r2SCAN with a full core hole gives an O atom (of a hydroxyl; neighbours Zn at 2.01 Å (which has 4 O), Zn at 2.08 Å (5 O), In at 2.25 Å (5 O); H at 0.991 Å; 0.99 Å from the defect) at interstitial H (charge +1; as a hydroxyl; nearest metals Zn at 2.4 Å, In at 2.8 Å, Zn at 2.8 Å, Zn at 2.8 Å and In at 2.9 Å) in amorphous In-Zn mixed oxide with a molar In-to-Zn ratio of 1:5 (1 eV broadening applied, energy calibrant: measured ZnO peak) (remark: such values missed their lab check; a learned potential made the glass; includes a lasting rearrangement of the glass) an O K-edge XANES onset energy at σ = 0.25 Mb of 533.45 eV, a centre of gravity of the oxygen K-edge X-ray absorption spectrum over 528–548 eV of 539.60 eV, a photon energy of the 1st of 3 absorption maxima at the oxygen K edge of 536.0 eV, a position of the 2nd of 3 oxygen K-edge absorption peaks of 539.1 eV and an O K-edge photoabsorption peak location (no. 3 of 3) of 547.1 eV.
r2SCAN predicts that V_O with added N near the a-SiO2/a-InGaZnO4 interface (at a depth of 3.1 Å in amorphous InGaZnO4 from interface 2) (remark: one site in one model; a metastable level in HSE06; the glass itself may hold the carrier; the passivant doesn't stay bonded at the defect; the defect moves or rebonds away from this site; includes a wider rearrangement of the stack; an unsure charge correction; its depth differs with its charge; the same calculation in HSE06 missed its lab check) has an ε(+5/+4) − E_VBM, a-InGaZnO4 of 1.41 eV.